Simulation summary

| Compound | Symmetry | Method | Remark | Energy relative to the composition-weighted average of W2Pt4Ni3 and Mo2Pt4Ni3 in their C2/m forms [meV per atom] |
|---|---|---|---|---|
| MoWPt4Ni3 | Cm, #8 | HISS+SOC | doubtful: it includes the strain energy of another functional's geometry | -0.177 |